vitreous SiO2, one NH3 molecule, deepest energy well in a single cell, centered 2.29 Å from the closest atom of the undisturbed matrix, with a closest contact of 1.88 Å between H and O; PBE0-D3(BJ) on r2SCAN+rVV10 geometries (remark: not checked against measurements; a learned potential made the glass); E(host + dissolved gas) − E(host) − E(free gas) -0.50 eV
amorphous SiO2 with one OH group per six Si atoms (Si36O75H6 model), one CH4 molecule, deepest energy well in a single cell, centered 3 Å from the closest atom of the undisturbed matrix, with a closest contact of 2.53 Å between H and O; r2SCAN on r2SCAN+rVV10 geometries (remark: not checked against measurements; the glass is a bond-switching model); E(host + dissolved gas) − E(host) − E(free gas) -0.01 eV
a-Si:H with 10 at.% H (H12Si108 model), one triplet O2 molecule, deepest energy well in a single cell, centered 2.22 Å from the closest atom of the undisturbed matrix, with a closest contact of 2.35 Å between O and H; r2SCAN+rVV10 (remark: not checked against measurements; a learned potential made the glass; the search can miss sites where the gas takes an electron or reacts; for the intact gas, which may also react with the glass); E(host + dissolved gas) − E(host) − E(free gas) -0.04 eV; vibrational zero-point contribution to the solution energy E_sol 0.02 eV
Mo (molybdenum) (Im-3m, cubic), bound vacancy–bromine pair, Br neighboring 14 Mo, incl. vacancy formation, μ_Br from HBr with H2 as product; RPBE on rescaled r2SCAN geometries (remark: not checked against measurements); solution energy E_sol excluding zero-point energy 3.98 eV; ΔE_sol (with r2SCAN ZPE correction) 3.97 eV